First-principles data

bilayer of α-In2Se3 (fourfold side down) on α-In2Se3 (fourfold side up) with its upper layer shifted 5/12 of the cell's long diagonal from AcBbA AbBcA stacking, sites lettered from the bottom, anions in capitals, AcBbA BcCaB is at 1/3
functional: r2SCAN+rVV10
remark: not checked against measurements; a layer's own planes slip at some shifts, so it may keep its form only by symmetry
energy relative to AcBbA BcCaB stacking: 10.07 meV per unit cell
interlayer spacing between the facing atomic planes: 3.189 Å
electrostatic potential step (vacuum above minus below): 0.2 mV